Calculated properties

| crystal | space group | system | method | ¹⁴N nuclear quadrupole coupling constant [MHz] | integrated spin magnetization in the atom's Voronoi volume [electrons] |
|---|---|---|---|---|---|
| beta-Si3N4 | P63/m | Pt on Si's site, charge -3, spin 1/2, about C1 symmetry, nucleus: N with 3 Si at 1.72 to 1.77 Å, 4.77 Å from the atom with the most spin | r2SCAN on HSE06 geometries | -2.29 | 0.015 |
| wurtzite AlN | P63mc | B on Al's site next to a vacancy of Al, charge 0, spin 3/2, about C1 symmetry, nucleus: N with 3 Al at 1.86 to 1.88 Å, 3.51 Å from the atom with the most spin | r2SCAN on HSE06 geometries | 4.58 | 0.693 |